We ran GGA-PBEsol on Sb2O3 (P-3m1, No. 164) and found that its softest optical mode frequency at q = 0 (negative if unstable) is -145.4 cm-1. When Nb4BCTe2 (P-3m1, No. 164) is calculated with GGA-PBE, the V/N is 16.7 Å³ per atom. We ran GGA-PBEsol on a two-dimensional structure of Ga2SeTe2 (constrained to the Sc2SeTe2 lattice) and found that its E_vac − EF is 5.29 eV. When YSc4InN6 (Amm2, No. 38) (biaxially strained by +2.4% in the (001) plane, cell otherwise fixed) is calculated with r²SCAN, the mean in-plane stress (negative in compression) is 7.636 GPa. When AuInSeTe (R3m, No. 160) (under uniaxial strain of +2.4% in the [0001] direction) is calculated with GGA-PBE, the V/N is 32.9 Å³ per atom. When SnGeSi4 (P3m1) (+1.5% uniaxial strain along [1-100], other dimensions held) is calculated with LDA, the strain energy Es is 2.415 meV per atom and the applied uniaxial stress (σ > 0 for tension) is 2.326 GPa. We ran PET-OMAD-S (machine-learned potential) on Cd2Os2O7 (Fd-3m) and found that its V/N is 11.9 Å³ per atom. When Cu3TaSe2S2 (Cmm2, No. 35) (biaxially strained by +2% in the (001) plane, cell otherwise fixed) is calculated with GGA-PBEsol, the calculated minimum vertical band gap is 2.082 eV. We ran r²SCAN on GaBP2 (P-4m2, No. 115) (remark: without LO-TO splitting) and found that its highest phonon wavenumber at q = 0 (without LO–TO splitting) is 680 cm-1. When Ca4P2O (I4/mmm, No. 139) is calculated with GGA-PBE, the calculated minimum vertical band gap is 1.491 eV. We ran SCAN on Sc2In3Al3N8 (Cmm2, No. 35) and found that its calculated bandgap energy is 1.88 eV. We ran PET-MAD-S 1.6 (machine-learned potential) on Y5Sb3 (P6_3/mcm, No. 193) (under uniaxial strain of -1% in the [1-100] direction) and found that its V/N is 27.4 Å³ per atom.